Computed values

ωB97M-V/SMD//B3LYP-D4 with 12 explicit outer waters predicts that the aqueous [TeO2F(OH)3]²⁻ ion (octahedral, S = 0) has a summed IAO partial charge of the outer waters of -0.58 e. ωB97M-V/SMD//B3LYP-D4 with 12 explicit outer waters gives [Bi(C4H4O6)(H2O)5]⁺(aq) (pentagonal bipyramidal, singlet, ligand bound by 1 alcohol O and 1 carboxyl O, protonated at alcohol O and carboxyl O; ligand, in any protonation state: L-tartrate) a summed IAO partial charge of the outer waters of 0.28 e. ωB97M-V/SMD//B3LYP-D4 with 12 explicit outer waters predicts that [Ru(C3H4N2)(OH)(H2O)4]²⁺ dissolved in water (octahedral, doublet, ligand bound by 1 ring N, protonated at ring N; ligand, in any protonation state: pyrazole) has a summed IAO partial charge of the outer waters of 0.47 e. ωB97M-V/SMD//B3LYP-D4 with 12 explicit outer waters gives [P(OH)4]⁺(aq) (T-4 geometry, singlet spin state) (remark: a structure keeps a stray imaginary mode; a species often fell apart among outer waters) a summed IAO partial charge of the outer waters of 0.69 e. ωB97M-V/SMD//B3LYP-D4 with 12 explicit outer waters predicts that [ZnI(H2O)5]⁺(aq) (octahedral, S = 0) has a summed IAO partial charge of the outer waters of 0.42 e. ωB97M-V/SMD//B3LYP-D4 with 12 explicit outer waters gives [MoF5(H2O)]− in water (geometry: octahedral, multiplicity: 3) a summed IAO partial charge of the outer waters of -0.02 e. ωB97M-V/SMD//B3LYP-D4 with 12 explicit outer waters predicts that [Mg(C5H7O2)(H2O)4]⁺(aq) (octahedral, singlet, ligand bound by 2 carbonyl O; ligand, in any protonation state: acetylacetonate) has a summed IAO partial charge of the outer waters of 0.25 e. ωB97M-V/SMD//B3LYP-D4 with 12 explicit outer waters gives [FeCl2(H2O)4]⁺(aq) (octahedral, S = 5/2) a summed IAO partial charge of the outer waters of 0.49 e. ωB97M-V/SMD//B3LYP-D4 with 12 explicit outer waters predicts that [Bi(NO3)(H2O)7]²⁺ dissolved in water (square antiprismatic, singlet, ligand bound by 1 O; ligand, in any protonation state: nitrate) (remark: a species often fell apart among outer waters) has a summed IAO partial charge of the outer waters of 0.56 e. ωB97M-V/SMD//B3LYP-D4 with 12 explicit outer waters gives [TiCl(H2O)5]²⁺ dissolved in water (octahedrally coordinated, doublet spin state) a summed IAO partial charge of the outer waters of 0.75 e. ωB97M-V/SMD//B3LYP-D4 with 12 explicit outer waters gives the aqueous [MoF2(OH)4]²⁻ ion (geometry: octahedral, multiplicity: 3) a summed IAO partial charge of the outer waters of -0.57 e. ωB97M-V/SMD//B3LYP-D4 with 12 explicit outer waters gives [Pb(C2H7NO)(H2O)3]²⁺ dissolved in water (square pyramidal, singlet, ligand bound by 1 alcohol OH and 1 amine N, protonated at coordinated alcohol O; ligand, in any protonation state: ethanolamine) (remark: a structure keeps a stray imaginary mode) a summed IAO partial charge of the outer waters of 0.30 e. ωB97M-V/SMD//B3LYP-D4 with 12 explicit outer waters gives the aqueous [Cu(C3H2O4)(OH)]²⁻ ion (linear, singlet, ligand bound by 1 carboxyl O; ligand, in any protonation state: malonate) a summed IAO partial charge of the outer waters of -0.67 e. ωB97M-V/SMD//B3LYP-D4 with 12 explicit outer waters gives [Ti(C4H5NO4)(OH)2(H2O)](aq) (octahedral, singlet, ligand bound by 1 amine N and 2 carboxyl O; ligand, in any protonation state: iminodiacetate) a summed IAO partial charge of the outer waters of 0.10 e. ωB97M-V/SMD//B3LYP-D4 with 12 explicit outer waters predicts that [Co(SO4)(H2O)5](aq) (octahedral, quartet, ligand bound by 1 sulfuryl O; ligand, in any protonation state: sulfate) has a summed IAO partial charge of the outer waters of 0.03 e. ωB97M-V/SMD//B3LYP-D4 with 12 explicit outer waters gives the [Sc(NH2OH)(H2O)6]³⁺ complex in water (capped octahedral, singlet, ligand bound by 1 O on N, protonated at amine N; ligand, in any protonation state: hydroxylamine) (remark: a structure keeps a stray imaginary mode) a summed IAO partial charge of the outer waters of 0.80 e.